hcp Ru(0001) / about 10 Å of melt-quenched TaN / fcc Cu(111) junction, the lowest in energy of 3 small samples, listed from the bottom up, matched at 12:13 surface cells, strained by up to 1.4%, each crystal's close-packed rows turned from the last one's by 16° | r²SCAN (remark: a learned potential made the glass) | net Bader charge per area of the lower Ru -4.3 e/nm² | net Bader charge per area of the TaN 5.9 e/nm² | net Bader charge per area of the upper Cu -1.7 e/nm²
hcp Ru(0001) capped with CsCl-type RhAl(110), stack given from the bottom up, 15/8 in-plane cell matching, maximum strain 1.9%, parallel close-packed rows | r²SCAN (remark: an idealized interface) | net Bader charge per area of the lower Ru -3.2 e/nm² | net Bader charge per area of the upper RhAl 3.2 e/nm²
hcp Ru(0001) / 7 atomic planes of N-terminated rock-salt TiN(111) / bcc Mo(110) junction, bottom/middle/top, surface cell ratio 15:12:14, ε_max = 3.8%, in-plane rotation of close-packed rows between adjacent crystals 19° (lower interface), 0° (upper interface) | r²SCAN (remark: an idealized interface) | net Bader charge per area of the lower Ru 4.6 e/nm² | net Bader charge per area of the TiN -14.3 e/nm² | net Bader charge per area of the upper Mo 9.7 e/nm²
the hcp Ru(0001) / Ca-terminated CrB-type CaSi(010) junction, listed from the bottom up, matched at 6:2 surface cells, strained by up to 2%, close-packed rows parallel | r²SCAN (remark: an idealized interface; a lower structure may exist) | net Bader charge per area of the lower Ru -6.1 e/nm² | net Bader charge per area of the upper CaSi 6.1 e/nm²
hcp Ru(0001) capped with ThSi2-type LaSi2(100), stacking from bottom to top, 30:3 coincidence cell, strain ≤ 1.5%, close-packed rows rotated by 26° from one crystal to the next | r²SCAN (remark: an idealized interface) | net Bader charge per area of the lower Ru -4.1 e/nm² | net Bader charge per area of the upper LaSi2 4.1 e/nm²
the hcp Ru(0001) / Nb-terminated A15 Nb3Al(001) junction, listed from the bottom up, matched at 17:4 surface cells, strained by up to 1.6%, each crystal's close-packed rows turned from the last one's by 7° | r²SCAN (remark: an idealized interface) | net Bader charge per area of the lower Ru -8.4 e/nm² | net Bader charge per area of the upper Nb3Al 8.4 e/nm²
hcp Ru(0001) / Mo-terminated A15 Mo3Al(001) junction, stacking from bottom to top, 15:4 coincidence cell, strain ≤ 1.7%, close-packed rows rotated by 14° from one crystal to the next | r²SCAN (remark: an idealized interface; a lower structure may exist) | net Bader charge per area of the lower Ru -6.0 e/nm² | net Bader charge per area of the upper Mo3Al 6.0 e/nm²
the hcp Ru(0001) / bcc Mo(001) junction, listed from the bottom up, matched at 5:3 surface cells, strained by up to 2.6%, each crystal's close-packed rows turned from the last one's by 14° | r²SCAN (remark: an idealized interface; a lower structure may exist) | net Bader charge per area of the lower Ru -4.8 e/nm² | net Bader charge per area of the upper Mo 4.8 e/nm²
Ru(0001) / 3-atomic-plane TiN(111) (rock salt, N termination) / Ru(0001), with hcp Ru, bottom/middle/top, surface cell ratio 9:7:9, ε_max = 1.6%, in-plane rotation of close-packed rows between adjacent crystals 19° (lower interface), 19° (upper interface) | r²SCAN (remark: an idealized interface) | net Bader charge per area of the lower Ru 4.8 e/nm² | net Bader charge per area of the TiN -10.3 e/nm² | net Bader charge per area of the upper Ru 5.5 e/nm²
hcp Ru(0001) capped with CsCl-type RuAl(110), stack given from the bottom up, 15/8 in-plane cell matching, maximum strain 2%, parallel close-packed rows | r²SCAN (remark: an idealized interface) | net Bader charge per area of the lower Ru -3.0 e/nm² | net Bader charge per area of the upper RuAl 3.0 e/nm²
the hcp Ru(0001) / 4 atomic planes of W2N (fcc metal with ordered N in half of its octahedral holes)(001) / hcp Ru(0001) junction, listed from the bottom up, matched at 15:5:15 surface cells, strained by up to 2.4%, each crystal's close-packed rows turned from the last one's by 4° then 4° | r²SCAN (remark: an idealized interface; a layer is distorted or partly rebuilt; a lower structure may exist) | net Bader charge per area of the lower Ru -2.6 e/nm² | net Bader charge per area of the W2N 4.8 e/nm² | net Bader charge per area of the upper Ru -2.2 e/nm²
the hcp Ru(0001) / about 10 Å of melt-quenched W2C / hcp Ru(0001) junction, the lowest in energy of 3 small samples, listed from the bottom up, close-packed rows parallel | r²SCAN (remark: a learned potential made the glass; the film has reacted with the leads) | net Bader charge per area of the lower Ru -0.3 e/nm² | net Bader charge per area of the W2C 2.5 e/nm² | net Bader charge per area of the upper Ru -2.2 e/nm²
the hcp Ru(0001) / fcc Ir(111) junction, listed from the bottom up, strained by up to 0.3%, each crystal's close-packed rows turned from the last one's by 22° | r²SCAN (remark: an idealized interface) | net Bader charge per area of the lower Ru 2.0 e/nm² | net Bader charge per area of the upper Ir -2.0 e/nm²
hcp Ru(0001) / C54 TiSi2(001) junction, listed from the bottom up, matched at 3:1 surface cells, strained by up to 1%, close-packed rows parallel, with a the shortest axis and c the longest | r²SCAN (remark: an idealized interface) | net Bader charge per area of the lower Ru -5.2 e/nm² | net Bader charge per area of the upper TiSi2 5.2 e/nm²
hcp Ru(0001) / D513 Cu2Al3(11-20) junction, stacking from bottom to top, 11:2 coincidence cell, strain ≤ 2%, close-packed rows rotated by 1° from one crystal to the next | r²SCAN (remark: an idealized interface) | net Bader charge per area of the lower Ru -7.1 e/nm² | net Bader charge per area of the upper Cu2Al3 7.1 e/nm²
hcp Ru(0001) / Pnma Ru2Si(010) junction, stacking from bottom to top, 12:2 coincidence cell, strain ≤ 2.6%, close-packed rows rotated by 5° from one crystal to the next | r²SCAN (remark: an idealized interface) | net Bader charge per area of the lower Ru -0.6 e/nm² | net Bader charge per area of the upper Ru2Si 0.6 e/nm²